We ran MACE-MPA-0 (machine-learned potential) on 9R-ZnS in R3m and found that its Voigt–Reuss–Hill shear modulus is 30.80 GPa, its Young's modulus (Voigt–Reuss–Hill average) is 80.46 GPa, its elastic modulus C11 is 115.1 GPa, its elastic modulus C12 is 54.63 GPa, its elastic modulus C13 is 38.14 GPa and its elastic modulus C33 is 130.8 GPa. Measurements on ZnS (phase not stated) find a Young's modulus of 74.5 GPa (CVD). Measurements on ZnS (sphalerite, F-43m) find a shear modulus of 31.5 GPa (298 K, isotropic average).
We ran EAM (force field) on FeNi6Al in P4/mmm and found that its Voigt–Reuss–Hill shear modulus is 61.53 GPa, its Young's modulus (Voigt–Reuss–Hill average) is 161.2 GPa, its elastic modulus C11 is 247.8 GPa, its elastic modulus C12 is 56.20 GPa, its elastic modulus C13 is 118.8 GPa and its elastic modulus C33 is 185.7 GPa.
When B2Al3P4As in R3m is calculated with PET-MAD-S 1.6 (machine-learned potential), the Voigt–Reuss–Hill shear modulus is 63.09 GPa, the Young's modulus (Voigt–Reuss–Hill average) is 154.6 GPa, the elastic modulus C11 is 168.6 GPa, the elastic modulus C12 is 43.22 GPa, the elastic modulus C13 is 47.50 GPa and the elastic modulus C33 is 242.1 GPa.
When NiHfSi4 in R-3m is calculated with MACE-MPA-0 (machine-learned potential), the Voigt–Reuss–Hill shear modulus is 58.32 GPa, the Young's modulus (Voigt–Reuss–Hill average) is 148.7 GPa, the elastic modulus C11 is 158.7 GPa, the elastic modulus C12 is 68.72 GPa, the elastic modulus C13 is 75.05 GPa and the elastic modulus C33 is 264.4 GPa.
We ran PET-OMat-S (machine-learned potential) on SnMn2Cr in Fm-3m and found that its Voigt–Reuss–Hill shear modulus is 45.40 GPa, its Young's modulus (Voigt–Reuss–Hill average) is 98.86 GPa, its elastic modulus C11 is 81.92 GPa, its elastic modulus C12 is 19.15 GPa, its elastic modulus C44 is 58.14 GPa and its Hill-averaged Poisson ratio is 0.089.
We ran PET-OMat-S (machine-learned potential) on GaNi2Nb8Si in P422 and found that its Voigt–Reuss–Hill shear modulus is 79.26 GPa, its Young's modulus (Voigt–Reuss–Hill average) is 206.9 GPa, its elastic modulus C11 is 266.6 GPa, its elastic modulus C12 is 133.1 GPa, its elastic modulus C13 is 130.4 GPa and its elastic modulus C33 is 269.8 GPa.
We ran MACE-MPA-0 (machine-learned potential) on GeZrO4 in Cmmm and found that its Voigt–Reuss–Hill shear modulus is 96.34 GPa, its Young's modulus (Voigt–Reuss–Hill average) is 248.4 GPa and its energy relative to the P-4m2 phase is -138.5 meV/atom.
We ran PET-MAD-S 1.6 (machine-learned potential) on MoNbTaP3 in P3m1 and found that its Voigt–Reuss–Hill shear modulus is 116.1 GPa, its Young's modulus (Voigt–Reuss–Hill average) is 285.4 GPa, its elastic modulus C11 is 279.6 GPa, its elastic modulus C12 is 92.06 GPa, its elastic modulus C13 is 122.4 GPa and its elastic modulus C33 is 370.6 GPa.
We ran MACE-MPA-0 (machine-learned potential) on Ti2NaCSb in P4/mmm and found that its Voigt–Reuss–Hill shear modulus is 41.69 GPa and its Young's modulus (Voigt–Reuss–Hill average) is 107.4 GPa.
When SrBaO2 in R-3m (at 4 GPa) is calculated with rigid-ion Morse (force field), the Voigt–Reuss–Hill shear modulus is 37.60 GPa, the Young's modulus (Voigt–Reuss–Hill average) is 98.30 GPa, the elastic modulus C11 is 131.9 GPa, the elastic modulus C12 is 50.17 GPa, the elastic modulus C13 is 71.33 GPa and the elastic modulus C33 is 114.9 GPa.
We ran MACE-MPA-0 (machine-learned potential) on antifluorite magnesium plumbide and found that its Voigt–Reuss–Hill shear modulus is 14.02 GPa, its Young's modulus (Voigt–Reuss–Hill average) is 36.80 GPa, its elastic modulus C11 is 47.61 GPa, its elastic modulus C12 is 25.12 GPa, its elastic modulus C44 is 16.26 GPa and its Hill-averaged Poisson ratio is 0.312. Experiment gives it a shear modulus of 28.3 GPa, a Young's modulus of 68.2 GPa, a C11 of 71.7 GPa, a C12 of 22.1 GPa, a C44 of 30.9 GPa and a Poisson's ratio of 0.21.
We ran SevenNet-l3i5+D3(BJ) (machine-learned potential) on ScLiSe2 in Imma and found that its Voigt–Reuss–Hill shear modulus is 35.15 GPa, its Young's modulus (Voigt–Reuss–Hill average) is 88.53 GPa, its maximum phonon frequency at Γ (simulation cell) is 274.8 cm⁻¹, its Hill-averaged Poisson ratio is 0.259, its polycrystalline P-wave velocity is 4.939 km s⁻¹ and its transverse wave speed cT in a polycrystalline solid is 2.816 km s⁻¹.